DFT results

1. thermal ALD cycle IrCl(CO)₃ / purge / (CH₃)₃CNH₂ / purge for Ir on Ir(111), doses: 10 Pa for 2 s then 100 Pa for 10 s, with 5 s purges: a mean-field microkinetic model on r²SCAN+rVV10//rev-vdW-DF2 (worse than guessing on published processes) (remark: this model missed its lab check; the model has no sink for the precursor's carbon, so any that stays limits growth; no growth of Ir, with solid C favoured; that may be false, as this functional puts deposition too far uphill; not yet steady) net Ir growth per cycle (100 °C) 0.017 atoms/nm²
2. thermal IrSi ALD on IrSi(011) (Si termination, b < a < c) with IrCp(CO)2 precursor followed by SiH₃Cl co-reactant, doses: 10 Pa for 2 s then 100 Pa for 10 s, with 5 s purges: a mean-field microkinetic model on r²SCAN+rVV10//rev-vdW-DF2 (worse than guessing on published processes) (remark: this model missed its lab check; growth from the precursor alone may be false; the precursor already loosens a ligand as it lands; the model has no sink for the precursor's carbon, so any that stays limits growth; some by-products' volatility is assumed; no growth of IrSi, with solid SiC favoured; that may be false, as this functional puts deposition too far uphill) net Ir growth per cycle (300 °C) 0.00 atoms/nm², net Si growth per cycle (300 °C) 0.00 atoms/nm²